Computed values

Task: estimate the PBEsol result for polar o-ZrO<sub>2</sub> co-doped on the cation sublattice with Y (6.25%) and Ta (6.25%) ((001)-oriented film at +2% biaxial strain, single Zr<sub>28</sub>Y<sub>2</sub>Ta<sub>2</sub>O<sub>64</sub> special quasirandom structure) (remark: not checked against measurements).
Answer: theoretical band gap (counting any defect levels) 3.66 eV

Task: estimate the HSE06 on r2SCAN+rVV10 geometries result for t-ZrO<sub>2</sub>:Zn (P42/nmc) with 3.12% Zn on the cation sublattice and 1.56% charge-compensating V_O on the O sublattice (epitaxial constraint: polar phase (111), biaxial strain 0%, orientation of lowest energy for this phase, 1 SQS, Zr<sub>31</sub>ZnO<sub>63</sub>) (remark: not checked against measurements).
Answer: theoretical band gap (counting any defect levels) 5.57 eV

Task: estimate the DD-PBE0 on r2SCAN+rVV10 geometries result for anatase TiO<sub>2</sub> co-doped with 1 Zn and 2 Sb on Ti sites per 8 formula units (stress-free P2 structure, lowest-energy arrangement identified) (remark: not checked against measurements).
Answer: theoretical band gap 3.91 eV

Task: estimate the HSE06 on r2SCAN+rVV10 geometries result for the (31-40)-plane 180° domain wall of wz-CdS (array of kinks spaced 3.5 cells apart on an IDB*, wall moves as the kinks move, -3% equibiaxial strain in the (0001) plane) (remark: not checked against measurements; small changes of the gap are unreliable).
Answer: theoretical band gap (of a single domain, on the supercell's k-mesh) 2.11 eV, theoretical band gap (with the walls, on the supercell's k-mesh) 2.15 eV, VBM shift relative to a single domain 0.02 eV and conduction band edge relative to a single domain's 0.06 eV

Q: What does PBEsol give for (Ga, Ta)-codoped t-HfO<sub>2</sub> (P42/nmc) with dopants on 12.5% and 12.5% of cation sites, respectively (unstressed, disorder represented by a single Hf<sub>24</sub>Ga<sub>4</sub>Ta<sub>4</sub>O<sub>64</sub> quasirandom cell) (remark: not checked against measurements; the tetragonal cell is distorted, and is tetragonal only on average)?
A: The theoretical band gap (counting any defect levels) is 3.77 eV.

Q: What does HSE06 on r2SCAN+rVV10 geometries give for polar o-ZrO<sub>2</sub> co-doped on the cation sublattice with Lu (3.12%) and Ta (3.12%) (zero pressure, single Zr<sub>30</sub>LuTaO<sub>64</sub> SQS realization, uniform (no nucleation or domain walls) switching through the tetragonal phase)?
A: The theoretical band gap (at the transition state) is 5.49 eV.

Q: What does HSE06 give for tetragonal HfO<sub>2</sub> (P42/nmc) with cation sites 6.25% occupied by Y and O sites 1.56% vacant for compensation and 3.12% vacant uncompensated (unstressed, disorder represented by a single Hf<sub>30</sub>Y<sub>2</sub>O<sub>61</sub> quasirandom cell) (remark: not checked against measurements; the tetragonal cell is distorted, and is tetragonal only on average)?
A: The theoretical band gap (counting any defect levels) is 2.00 eV.

Q: What does HSE06 on r2SCAN+rVV10 geometries give for polar orthorhombic (Pca21) HfO2 with uncompensated vacancies on 3.12% of the O sites ((111) film at -2% biaxial strain, Hf32O62 cell, uniform polarization reversal with oxygen crossing the cation planes, through Pbcm)?
A: The theoretical band gap (at the transition state) is 2.73 eV.

Q: What does HSE06 on r2SCAN+rVV10 geometries give for Sr-substituted m-phase ZrO<sub>2</sub> (P21/c) with a Sr cation fraction of 3.12% and a compensating O-vacancy fraction of 1.56% (epitaxial constraint: polar phase (111), biaxial strain +2%, orientation of lowest energy for this phase, 1 SQS, Zr<sub>31</sub>SrO<sub>63</sub>) (remark: not checked against measurements)?
A: The theoretical band gap (counting any defect levels) is 5.13 eV.

Task: estimate the HSE06 on r2SCAN+rVV10 geometries result for Pca2₁ Hf<sub>0.5</sub>Zr<sub>0.5</sub>O<sub>2</sub> with 6.25% Co on cation sites, compensated by vacancies on 3.12% of O sites (unstressed, disorder represented by a single Hf<sub>15</sub>Zr<sub>15</sub>Co<sub>2</sub>O<sub>62</sub> quasirandom cell) (remark: not checked against measurements).
Answer: theoretical band gap (counting any defect levels) 4.11 eV

Task: estimate the DD-PBE0 on r2SCAN+rVV10 geometries result for a rutile-type TiO<sub>2</sub>–SiO<sub>2</sub> superlattice with (001) interfaces (period: 5 + 1 cation planes, stress: zero, space group: C2/m) (remark: not checked against measurements).
Answer: theoretical band gap 3.07 eV

Q: What does LDA give for Sc-substituted m-phase HfO<sub>2</sub> (P21/c) with a Sc cation fraction of 6.25% and a compensating O-vacancy fraction of 1.56% (epitaxial constraint: polar phase (111), biaxial strain +2%, orientation of lowest energy for this phase, 1 SQS, Hf<sub>30</sub>Sc<sub>2</sub>O<sub>63</sub>) (remark: not checked against measurements)?
A: The theoretical band gap (counting any defect levels) is 3.59 eV.

Q: What does r2SCAN give for monoclinic (P21/c) HfO2 with Y on 6.25% of the cation sites and compensating vacancies on 1.56% of the O sites (clamped to the polar phase's (111) plane at +3% biaxial strain, in its own lowest orientation, one quasi-random Hf30Y2O63 cell) (remark: not checked against measurements)?
A: The theoretical band gap (counting any defect levels) is 4.21 eV.

Q: What does DD-PBE0 on r2SCAN+rVV10 geometries give for rutile TiO2 with 2 Lu for Ti and 1 O vacancy in 16 formula units (lowest arrangement found, stress-free, space group P1) (remark: not checked against measurements; the rutile cell can't hold a distortion that may lower it; 4f levels left out)?
A: The theoretical band gap is 3.51 eV.

Task: estimate the r2SCAN+rVV10 result for Pca2₁ HfO<sub>2</sub> with 12.5% Al on cation sites, compensated by vacancies on 3.12% of O sites ((001)-oriented film at 0% biaxial strain, single Hf<sub>28</sub>Al<sub>4</sub>O<sub>62</sub> special quasirandom structure) (remark: not checked against measurements; a more distorted form of the stress-free polar phase is lower).
Answer: theoretical band gap (counting any defect levels) 4.34 eV

Task: estimate the HSE06 on r2SCAN+rVV10 geometries result for zinc blende GaN with Ca on 12.5% of the cation sites and Si on 12.5% of the cation sites (stress-free, one quasi-random Ga36Ca6Si6N48 cell) (remark: this method missed its lab check).
Answer: theoretical band gap (counting any defect levels) 2.69 eV

Task: estimate the HSE06 on r2SCAN+rVV10 geometries result for orthorhombic Pca2_1 ZrO<sub>2</sub>:Ge with Ge on 6.25% of cation sites and the dopants put into adjacent cation planes in turn, the planes normal to the polar phase's c axis (stress-free Zr<sub>30</sub>Ge<sub>2</sub>O<sub>64</sub> supercell, uniform ferroelectric switching through the tetragonal phase).
Answer: theoretical band gap (at the transition state) 5.63 eV

Task: estimate the PBEsol result for Hf-substituted perovskite SrTiO<sub>3</sub> (1 Hf on Ti sites per 4 formula units) ((111) epi layer, fully strained to SrRuO<sub>3</sub>, sp. gr. P1) (remark: not checked against measurements; for one orientation of the dopants).
Answer: theoretical band gap 2.18 eV

Q: What does PBEsol give for zinc blende AlN with Mg on 25% of the cation sites and Si on 25% of the cation sites (stress-free, one quasi-random Al24Mg12Si12N48 cell) (remark: the same calculation in HSE06 missed its lab check)?
A: The theoretical band gap (counting any defect levels) is 2.05 eV.

Task: estimate the r2SCAN+rVV10 result for the (21-30)-plane 180° domain wall of wz-ZnO (array of kinks spaced 2.5 cells apart on an IDB*, wall moves as the kinks move, -2% equibiaxial strain in the (0001) plane) (remark: not checked against measurements; small changes of the gap are unreliable).
Answer: theoretical band gap (of a single domain, on the supercell's k-mesh) 1.19 eV, theoretical band gap (with the walls, on the supercell's k-mesh) 1.18 eV, VBM shift relative to a single domain 0.04 eV and conduction band edge relative to a single domain's 0.04 eV

Task: estimate the HSE06 on r2SCAN+rVV10 geometries result for Pca2₁ HfO<sub>2</sub> with 3.12% Mn on cation sites, compensated by vacancies on 1.56% of O sites (unstressed, disorder represented by a single Hf<sub>31</sub>MnO<sub>63</sub> quasirandom cell) (remark: not checked against measurements).
Answer: theoretical band gap (counting any defect levels) 3.68 eV

Task: estimate the HSE06 on r2SCAN+rVV10 geometries result for (Mg, Hf) co-doped layered hexagonal AlN with 8.33% Mg and 8.33% Hf on the cation sites, layers held flat (unstressed, disorder represented by a single Al<sub>40</sub>Mg<sub>4</sub>Hf<sub>4</sub>N<sub>48</sub> quasirandom cell) (remark: this method missed its lab check).
Answer: theoretical band gap (counting any defect levels) 3.43 eV

Q: What does r2SCAN+rVV10 give for the 180° domain wall on (100) in polar orthorhombic (Pca21) HfO2 (with the tetragonal pattern reversed and the polar layers in register, at -1% biaxial strain across the polar axis) (remark: not checked against measurements)?
A: The theoretical band gap (of a single domain, on the supercell's k-mesh) is 4.99 eV, the theoretical band gap (with the walls, on the supercell's k-mesh) is 4.74 eV, the VBM shift relative to a single domain is 0.19 eV and the conduction band edge relative to a single domain's is -0.06 eV.

Q: What does HSE06 on r2SCAN+rVV10 geometries give for the 8-formula-unit anatase TiO<sub>2</sub> cell containing 4 F_O and 1 titanium vacancy (V_Ti) (stress-free P2 structure, lowest-energy arrangement identified) (remark: not checked against measurements)?
A: The theoretical band gap is 3.71 eV.